Computed values

V₃Zn in Pm3̄n was studied in r²SCAN, where its volume equals 14 Å³/atom.

Nb₃Ag₅ in Cmmm was studied in r²SCAN, where its volume equals 18 Å³/atom.

Cs₂Cm₂O₅ in Pbam was studied in r²SCAN, where its computed band gap equals 0.0 eV.

titanium(IV) oxide(B) in C2/m (spin polarisation off) was studied in r²SCAN, where its density equals 3.72 g/cm³ and its cohesive energy equals 6.78 eV/atom. In the lab, TiO2 (TiO2(B), monoclinic, C2/m) shows a density of 3.73 g/cm³. In the lab, TiO2 (phase not stated) shows a cohesive energy of 456 kcal/mol (total bonding energy per mole of formula units).

Within r²SCAN, BaCaS₂ in Fd3̄m is found to have a volume of 28 Å³/atom.

Within r²SCAN, Ti₃RuGa₂Ge₃ in P1 is found to have a formation energy of -0.5 eV/atom.

Within r2SCAN+rVV10, TeSO in P1̄ (spin polarisation off) is found to have a formation energy of -0.5 eV/atom.

strontium fluorotitanate in R3̄m was studied in r²SCAN, where its bulk modulus equals 68 GPa.